DFT results

## Sr$_{2}$MgAg$_{4}$Ga$_{3}$ (P$\bar{4}$m2)
MS0 results
remark: doubtful: it includes the strain energy of another functional's geometry
E$_{f}$: -0.37 eV per atom

## Ta$_{2}$SnO$_{6}$ (C2/m)
WC results
remark: doubtful: it includes the strain energy of another functional's geometry
E$_{f}$: -2.55 eV per atom